First-principles data

r²SCAN+U gives a (121) slab of orthorhombic GdVO3 (space group Pnma, #62) an adsorption energy of NH3 on a metal or metalloid ion of -1.34 eV.
r2SCAN gives a (11-1) slab of monoclinic Al2Si2O7 (space group C2/c, #15) an adsorption energy of NH3 on a metal or metalloid ion of -1.49 eV.